Simulation summary

Y2BiSbO6 (R3) | MACE-MPA-0+D3(BJ) (machine-learned potential) | G_H 28.01 GPa | Young's modulus (Voigt–Reuss–Hill average) 68.14 GPa | highest Γ-point phonon frequency of the simulation cell 615.1 cm^-1 | alloy formation enthalpy from the R3c parent compounds YBiO3 and YSbO3 15.84 meV per atom | Hill-averaged Poisson ratio 0.216 | polycrystalline longitudinal sound velocity 3.559 km s⁻¹
AgPd5Al (P1) | EAM (force field) | G_H 40.99 GPa | Young's modulus (Voigt–Reuss–Hill average) 113.1 GPa | highest Γ-point phonon frequency of the simulation cell 273.3 cm^-1 | alloy formation enthalpy from the R-3 parent compounds Ag6Al and Pd6Al 25.58 meV per atom | Hill-averaged Poisson ratio 0.380 | polycrystalline longitudinal sound velocity 4.515 km s⁻¹
BaIr2As2 (I4/mmm) | MACE-MPA-0 (machine-learned potential) | G_H 37.80 GPa | Young's modulus (Voigt–Reuss–Hill average) 98.37 GPa | elastic constant C11 161.2 GPa | elastic constant C12 69.03 GPa | elastic constant C13 55.44 GPa | elastic constant C33 93.51 GPa
MgTi2C (R-3m) | PET-MAD-S 1.6 (machine-learned potential) | G_H 64.74 GPa | Young's modulus (Voigt–Reuss–Hill average) 159.4 GPa | elastic constant C11 230.7 GPa | elastic constant C12 37.66 GPa | elastic constant C13 43.89 GPa | elastic constant C33 180.6 GPa
ordered SrYCuSe0.5S0.5Te2 (Amm2) | PET-OMat-S+D3(BJ) (machine-learned potential) | G_H 31.73 GPa | Young's modulus (Voigt–Reuss–Hill average) 78.98 GPa | highest Γ-point phonon frequency of the simulation cell 268.2 cm^-1 | alloy formation enthalpy from the Cmcm parent compounds SrYCuSeTe2 and SrYCuSTe2 0.628 meV per atom | Hill-averaged Poisson ratio 0.245 | polycrystalline longitudinal sound velocity 3.987 km s⁻¹
HfTa5Ir10 (P2/m) | SevenNet-0 (machine-learned potential) | G_H 26.44 GPa | Young's modulus (Voigt–Reuss–Hill average) 76.91 GPa | highest Γ-point phonon frequency of the simulation cell 147.4 cm^-1 | alloy formation enthalpy from the Pbam parent compounds Hf3Ir5 and Ta3Ir5 5.990 meV per atom | Hill-averaged Poisson ratio 0.455 | polycrystalline longitudinal sound velocity 4.015 km s⁻¹
TlInCl6 (C2) | r2SCAN+D3(BJ) | G_H 8.06 GPa | Young's modulus (Voigt–Reuss–Hill average) 20.61 GPa | alloy formation enthalpy from the C2/m parent compounds InCl3 and TlCl3 0.943 meV per atom | Hill-averaged Poisson ratio 0.279
ZnHg2SSe2 (Cmc2_1) | PET-MAD-S 1.6+D3(BJ) (machine-learned potential) | G_H 17.56 GPa | Young's modulus (Voigt–Reuss–Hill average) 47.76 GPa | highest Γ-point phonon frequency of the simulation cell 307.5 cm^-1 | Hill-averaged Poisson ratio 0.360 | polycrystalline longitudinal sound velocity 3.357 km s⁻¹ | polycrystalline shear wave velocity 1.569 km s⁻¹
Sr2HgP2 (Cmc2_1) | GGA-PBEsol | G_H 29.07 GPa | Young's modulus (Voigt–Reuss–Hill average) 72.87 GPa | Hill-averaged Poisson ratio 0.253
A15 W3Si | PET-OMat-S (machine-learned potential) | G_H 151.1 GPa | Young's modulus (Voigt–Reuss–Hill average) 384.4 GPa | elastic constant C11 609.5 GPa | elastic constant C12 115.9 GPa | elastic constant C44 107.6 GPa | Hill-averaged Poisson ratio 0.272
ZrTi2AgN (P4/mmm) | PET-MAD-S 1.6 (machine-learned potential) | G_H 60.84 GPa | Young's modulus (Voigt–Reuss–Hill average) 161.6 GPa | elastic constant C11 247.3 GPa | elastic constant C12 147.9 GPa | elastic constant C13 86.54 GPa | elastic constant C33 273.5 GPa
SrNiSi2 (R3m) | PET-OMat-S (machine-learned potential) | G_H 42.64 GPa | Young's modulus (Voigt–Reuss–Hill average) 108.3 GPa | elastic constant C11 160.0 GPa | elastic constant C12 78.95 GPa | elastic constant C13 32.99 GPa | elastic constant C33 118.4 GPa
TaPd5Al4 (P4/mmm) | PET-OMat-S (machine-learned potential) | G_H 45.27 GPa | Young's modulus (Voigt–Reuss–Hill average) 123.9 GPa | elastic constant C11 188.7 GPa | elastic constant C12 128.6 GPa | elastic constant C13 151.2 GPa | elastic constant C33 180.3 GPa
Ca3Ag3AsSb2 (P-62m) | GGA-PBEsol | G_H 36.10 GPa | Young's modulus (Voigt–Reuss–Hill average) 90.64 GPa | elastic constant C11 107.4 GPa | elastic constant C12 38.83 GPa | elastic constant C13 39.66 GPa | elastic constant C33 105.0 GPa
Sr2Pt3Zn6 (P-62m) | PET-OMat-S (machine-learned potential) | G_H 22.30 GPa | Young's modulus (Voigt–Reuss–Hill average) 59.46 GPa | elastic constant C11 101.8 GPa | elastic constant C12 52.99 GPa | elastic constant C13 38.47 GPa | elastic constant C33 79.73 GPa
WTiSiGe3 (C2) | PET-MAD-S 1.6 (machine-learned potential) | G_H 105.3 GPa | Young's modulus (Voigt–Reuss–Hill average) 256.9 GPa | Hill-averaged Poisson ratio 0.220 | polycrystalline longitudinal sound velocity 5.741 km s⁻¹ | polycrystalline shear wave velocity 3.439 km s⁻¹ | elastic-constant Debye temperature T_D 460.9 K
Ag2ZnCl4 (I-4) | GGA-PBEsol | G_H 4.19 GPa | Young's modulus (Voigt–Reuss–Hill average) 11.31 GPa | elastic constant C11 20.07 GPa | elastic constant C12 16.21 GPa
RaI3Br (P1) | PET-MAD-S 1.6 (machine-learned potential) | G_H 5.79 GPa | Young's modulus (Voigt–Reuss–Hill average) 14.55 GPa | highest Γ-point phonon frequency of the simulation cell 151.9 cm^-1 | Hill-averaged Poisson ratio 0.256 | polycrystalline longitudinal sound velocity 1.831 km s⁻¹ | polycrystalline shear wave velocity 1.049 km s⁻¹
ordered Ba0.75Sr0.25Po (Pm-3m) | PET-MAD-S 1.6 (machine-learned potential) | G_H 16.70 GPa | Young's modulus (Voigt–Reuss–Hill average) 42.37 GPa | highest Γ-point phonon frequency of the simulation cell 99.52 cm^-1 | alloy formation enthalpy from the Fm-3m parent compounds BaPo and SrPo 18.38 meV per atom | Hill-averaged Poisson ratio 0.269 | polycrystalline longitudinal sound velocity 2.905 km s⁻¹
RaSr3S4 (Cmmm) | PET-MAD-S 1.6 (machine-learned potential) | G_H 31.70 GPa | Young's modulus (Voigt–Reuss–Hill average) 79.41 GPa | Hill-averaged Poisson ratio 0.252
RuRh2NiAl4 (P4mm) | SevenNet-0 (machine-learned potential) | G_H 46.78 GPa | Young's modulus (Voigt–Reuss–Hill average) 129.3 GPa | elastic constant C11 244.6 GPa | elastic constant C12 176.6 GPa | elastic constant C13 156.0 GPa | elastic constant C33 201.5 GPa
Ti2NbPt3 (Imma) | PET-OMat-S (machine-learned potential) | G_H 87.29 GPa | Young's modulus (Voigt–Reuss–Hill average) 228.2 GPa | Hill-averaged Poisson ratio 0.307 | polycrystalline longitudinal sound velocity 4.818 km s⁻¹ | polycrystalline shear wave velocity 2.541 km s⁻¹ | elastic-constant Debye temperature T_D 336.8 K
Mg2Cd4TeSe5 (P1) | PET-OMat-S (machine-learned potential) | G_H 15.13 GPa | Young's modulus (Voigt–Reuss–Hill average) 40.60 GPa | highest Γ-point phonon frequency of the simulation cell 274.6 cm^-1 | alloy formation enthalpy from the Cc parent compounds MgCd2Te3 and MgCd2Se3 10.81 meV per atom | Hill-averaged Poisson ratio 0.342 | polycrystalline longitudinal sound velocity 3.654 km s⁻¹
HgPo (P3121) | GGA-PBEsol | G_H 12.27 GPa | Young's modulus (Voigt–Reuss–Hill average) 31.83 GPa | elastic constant C11 39.96 GPa | elastic constant C12 14.10 GPa | elastic constant C13 20.87 GPa | elastic constant C33 45.69 GPa